Computed values

- ZrMnKF7 (No. 63): DFT-PBE ΔHf -3.2 eV atom⁻¹
- Rh3SeI7 (No. 156): r²SCAN+rVV10 ΔHf -0.3 eV atom⁻¹
- CdSr2 (No. 139): DFT (r2SCAN) ΔHf -0.2 eV atom⁻¹
- InMg4SbTe4 (No. 160): DFT (r2SCAN) ΔHf -0.9 eV atom⁻¹
- Cr3Zn2O8 (No. 166): r²SCAN+U ΔHf -1.9 eV atom⁻¹
- Ir3Rh3Sc2B (No. 160): DFT (r2SCAN) ΔHf -0.8 eV atom⁻¹
- LiBaPO4 (lithium barium orthophosphate) (No. 159): DFT (r2SCAN) ΔHf -2.9 eV atom⁻¹
- MnSbF7 (C2/m): r²SCAN+rVV10 ΔHf -2.6 eV atom⁻¹